Calculated properties

Task: estimate the r²SCAN, harmonic result for Ti3GaC4 (Pm-3m).
Answer: minimum optical phonon frequency at q = 0 (r2SCAN, imaginary given as negative) 162 cm⁻¹, r2SCAN maximum zone-center phonon frequency without the nonanalytic correction 600 cm⁻¹, r2SCAN minimum phonon frequency ω_min over cell-doubling modes (< 0 if imaginary) 137 cm⁻¹, r²SCAN minimum phonon frequency (negative if imaginary, otherwise set to 0) 0 cm⁻¹, ω_max (r2SCAN) 711 cm⁻¹ and average phonon frequency ⟨ω⟩ calculated with r2SCAN 391 cm⁻¹

Q: What does r²SCAN+rVV10 give for NH4In4I5 (Cmm2, No. 35)?
A: The shear modulus G is 7 GPa and the Young's modulus E is 18 GPa.

Task: estimate the r²SCAN result for Li2SrTiS4 (I-42m, No. 121).
Answer: shear modulus G 18 GPa and Young's modulus E 48 GPa

Task: estimate the a learned potential, harmonic, on a structure that the potential relaxed and DFT didn't result for Na2Mg2AlP3O12 (Ibca, No. 73) (element: Mg).
Answer: lowest Γ-point optical phonon frequency from a machine-learned potential (negative if imaginary) -62 cm⁻¹, ω_max(Γ) (MLIP, no LO-TO splitting) 1195 cm⁻¹, lowest phonon frequency at cell-doubling wavevectors from a machine-learning potential (negative if imaginary) -65 cm⁻¹, wavenumber of the largest imaginary mode from a machine-learned force field (written as negative, 0 if absent) -65 cm⁻¹ and highest phonon frequency from a machine-learned interatomic potential 1216 cm⁻¹

Task: estimate the r²SCAN with the gap of HSE06, with independent particles result for Tl2Ti2O7 (P21).
Answer: imaginary refractive index k of the film at 248 nm 1.51 and n (film, λ = 248 nm) 2.79

Task: estimate the r²SCAN result for the (20-3) surface of Fe2CoP6 (P-1) (no spin).
Answer: surface energy σ 1.46 J/m²

Q: What does r²SCAN+rVV10 give for Li3InSn2 (Cmcm, No. 63)?
A: The ρ is 4.84 g/cm³, the ΔE vs. competing phases is 56 meV atom⁻¹, the cohesive energy is 2.69 eV per atom and the D(EF) is 0.23 per eV per atom.

Q: What does Meep, on r²SCAN give for LaAsO (C2/m, No. 12)?
A: The photomask dense-line image contrast is 98.3 % and the mask ΔBF between two pitches is 6.1 nm.

Task: estimate the Boltzmann equation in the hybrid HSE06 result for Os8Al4Ge3Si6 (C2/c) (temperature: 300).
Answer: directionally averaged HSE06 κL at 300 K 2.15 W m-1 K-1, lowest directional lattice thermal conductivity at 300 K from the Boltzmann transport equation with HSE06 1.79 W m-1 K-1, κL,max/κL,min at 300 K (HSE06, BTE) 1.41, mode-averaged phonon linewidth normalized by frequency at 300 K with the HSE06 hybrid functional 1.9 % and relative coherence contribution to the lattice thermal conductivity at 300 K (BTE, HSE06) 23.22 %

Q: What does r²SCAN give for the (100) surface plane of Hf5ON4 (I4/m, No. 87)?
A: The surface energy σ is 1.88 J/m².

Task: estimate the rev-vdW-DF2 result for CaTa2N4 (R-3m, No. 166).
Answer: average volume per atom 14.1 Å^3/atom

Task: estimate the r²SCAN+rVV10 result for the (01-14) surface plane of CdSn4Te5 (P3m1, No. 156).
Answer: surface energy σ 0.36 J/m²